First-principles data

With PBE0, we obtain for C on O's site next to S on O's site in beta-Ga2O3 (C2/m) (remark: C_O–S_O(+4) may not be converged; the host may rearrange around C_O–S_O(+4)) a transition level ε(+2/+4) measured from the VBM of 2.05 eV.
With r²SCAN+rVV10 with HSE06 band edges, we obtain for interstitial hydrogen in orthorhombic AlAuTe2 (Ibam) a transition level ε(0/+1) measured from the VBM of 1.01 eV and a transition level ε(0/+1) measured down from the CBM of 0.39 eV.
With r²SCAN with HSE06 band edges, we obtain for Zr on Lu's site in SrLuCuS3 (Cmcm) (in the growth that favours it most) (remark: further charges may be stable) a defect formation energy at mid-gap of -0.08 eV.
Calculations on Be vacancy in HgBeSe2 (I-42d) (in the growth that favours it most) with r²SCAN with HSE06 band edges yield a defect formation energy at mid-gap of 0.80 eV.
With r²SCAN+rVV10, we obtain for monoclinic Ag2CO3 (C2/c) a distance to the convex hull of 27 meV/atom, an atomization energy per atom of 4.61 eV atom⁻¹ and a calculated density of 6.19 g/cm³. Measurements on Ag2CO3 (P21/m) find a density of 6.08 g/cm³ (298 K).
Calculations on interstitial hydrogen in tetragonal Bi4Ni4Hf3 (I-42m) with HSE06 hybrid DFT yield a transition level ε(0/+1) measured from the VBM of 0.56 eV and a transition level ε(0/+1) measured down from the CBM of 0.00 eV.
Calculations on a tin-on-germanium antisite defect in orthorhombic ordered Sn0.5Ge0.5O2 (Cmmm) (at the allowed chemical potentials that minimize its formation energy) with r²SCAN with HSE06 band edges yield a defect formation energy at mid-gap of 0.04 eV.
Calculations on the rhombohedral NiFeP2O8 (10-11) surface (R3) (terminated by O over O, PO (out of PO2) and O and, on the other side, terminated by O (out of PO2) over Ni, O and PO) with r2SCAN meta-GGA yield a mean surface energy γ of 1.09 J/m2 and an average of the principal surface stresses (mean of both faces, tension positive) of 0.8 N/m.
With HSE06 hybrid DFT, we obtain for trigonal SnGd2At2 (P-3m1) a calculated 1L band gap of 0.36 eV.
Calculations on Mg on Zn's site next to a vacancy of Ga in InGaZnO4 (P2/m) (an ordered alloy) with HSE06 hybrid DFT (remark: v_Ga can rearrange into a lower defect) yield a complex binding energy for Mg(Zn)⁰ + V(Ga)⁻³ → (Mg(Zn)-V(Ga))⁻³ (positive = bound) of 0.01 eV.
Calculations on B on S's site in NaBS2 (R-3c) (site 18e at 0.88 0 0.25) with DD-RSH-CAM yield a transition level ε(+1/+2) measured from the VBM of 1.10 eV, a transition level ε(+1/+2) measured down from the CBM of 3.55 eV, a transition level ε(0/+1) measured from the VBM of 1.47 eV, a transition level ε(0/+1) measured down from the CBM of 3.18 eV, a transition level ε(−1/0) measured from the VBM of 2.51 eV and a transition level ε(−1/0) measured down from the CBM of 2.14 eV.
Calculations on interstitial hydrogen in double perovskite WCaSr2O6 (P2_1/c) with r²SCAN with HSE06 band edges (remark: further charges may be stable) yield a transition level ε(0/+1) measured from the VBM of 3.79 eV and a transition level ε(0/+1) measured down from the CBM of 0.83 eV.
Calculations on interstitial H in Ca4Ta2O9 (P21/c) with DD-RSH-CAM yield a transition level ε(−1/+1) measured from the VBM of 5.41 eV and a transition level ε(−1/+1) measured down from the CBM of 1.63 eV.
With HSE06 hybrid DFT, we obtain for arsenic on the tellurium site in orthorhombic Ba2Ge2Te5 (Pna2_1) (4a site at (0.06, 0.68, 0.95)) a transition level ε(−1/0) measured from the VBM of 0.33 eV and a transition level ε(−1/0) measured down from the CBM of 1.02 eV.
Calculations on the monoclinic ordered AgInTe0.5Se1.5 (110) surface (C2) (terminated by Ag over Se, from the bulk band edges) with r²SCAN+rVV10 yield an EA of 5.2 eV.
Calculations on the cubic Sr2NF (210) surface (Fd-3m) (terminated by N (out of Sr2N2F2) over Sr, Sr2NF2 (out of Sr2N2F2) and Sr) with r2SCAN meta-GGA yield a surface relaxation Δz of the outer N atoms (relative to the slab center, outward positive) of -0.21 angstrom.
With HSE06 hybrid DFT, we obtain for an arsenic self-interstitial in scheelite-type LaAsO4 a transition level ε(+4/+5) measured from the VBM of 1.10 eV, a transition level ε(+4/+5) measured down from the CBM of 5.18 eV, a transition level ε(+3/+4) measured from the VBM of 1.16 eV, a transition level ε(+3/+4) measured down from the CBM of 5.11 eV, a transition level ε(+1/+3) measured from the VBM of 2.87 eV and a transition level ε(+1/+3) measured down from the CBM of 3.41 eV.
Calculations on a random substitutional alloy of Al0.889In0.111Sb (F-43m) with r²SCAN+rVV10 yield an average volume per atom of 30 Å³/atom.
With r2SCAN meta-GGA, we obtain for the (100) surface of Pb4ZrTi3O12 (I4mm) (ending in half a plane of Pb4O4 over ZrTi3O8) a calculated Eg(surface) of 2.42 eV.
Calculations on the tetragonal CdHg2 (001) surface (I4/mmm) (terminated by Hg over Cd) with r2SCAN meta-GGA yield a surface energy σ of 0.6 J/m2.
Calculations on the (100) surface of VCoP (Pnma) (ending in V over Co) with r2SCAN meta-GGA yield a surface relaxation Δz of the outer V atoms (relative to the slab center, outward positive) of -0.16 angstrom.
Calculations on the monoclinic C5H10ErNO8 (001) surface (P2_1) (terminated by HO (out of CHO) over H, C (out of CHO) and H) with r²SCAN+rVV10 (remark: 4f levels left out) yield a position of filled surface states above the valence band edge of 0.27 eV and a tensile surface stress τ averaged over in-plane directions of 0.6 N/m.
With r²SCAN with HSE06 band edges, we obtain for S on P's site in IrP2 (P21/c) (site 4e at 0.34 0.62 0.13, in the growth that favours it most) (remark: further charges may be stable) a defect formation energy at mid-gap of 0.55 eV.
Calculations on the rhombohedral ordered Ga0.5Al1.5O3 (10-11) surface (R-3) (terminated by AlO over O and AlO) with r2SCAN meta-GGA yield a surface energy σ of 2.1 J/m2.
Calculations on the triclinic Ag2PdS2O8 (001) surface (P-1) (terminated by O over AgO) with r2SCAN meta-GGA yield a surface relaxation Δz of the outer O atoms (relative to the slab center, outward positive) of 0.01 angstrom.
Calculations on an arsenic–vacancy defect pair (As(Si)–V(Si)) in 4H-SiC with HSE06 hybrid DFT (remark: As_Si–v_Si can rearrange into a lower defect; v_Si can rearrange into a lower defect) yield a complex binding energy for As(Si)⁺¹ + V(Si)⁻² → (As(Si)-V(Si))⁻¹ (positive = bound) of 1.08 eV and a complex binding energy for As(Si)⁺¹ + V(Si)⁻³ → (As(Si)-V(Si))⁻² (positive = bound) of 1.46 eV.
With r2SCAN meta-GGA, we obtain for the cubic InCu4Ho (111) surface (F-43m) (terminated by 3 Cu over In) an E_vac − EF of 4.2 eV.
Calculations on the orthorhombic Li4GeO4 (111) surface (Cmcm) (terminated by O over Li and 2 Li, from the bulk band edges) with HSE06 hybrid DFT yield an ionization potential of 7.1 eV.
Calculations on interstitial O in MgSO4 (Cmcm) with DD-RSH-CAM yield a transition level ε(0/+1) measured from the VBM of 2.98 eV, a transition level ε(0/+1) measured down from the CBM of 7.73 eV, a transition level ε(−2/0) measured from the VBM of 6.22 eV and a transition level ε(−2/0) measured down from the CBM of 4.48 eV.
With r2SCAN meta-GGA, we obtain for the (10-1) surface of LaZnB5O10 (P21/c) (ending in O over B (out of BO2), 2 O (out of BO2) and O) a surface energy σ of 0.8 J/m2.
With r²SCAN+rVV10 with HSE06 band edges, we obtain for Mg vacancy in MgCd4S5 (R3m) (remark: further charges may be stable) an unpaired electron count at charge +2 of 0.00, an unpaired electron count at charge -1 of 1 and an unpaired electron count at charge -2 of 0.00.
With r²SCAN+U, we obtain for the rhombohedral PtMnF6 (01-12) surface (R-3) (terminated by F over 2 F, from the bulk band edges) an EA of 6.0 eV.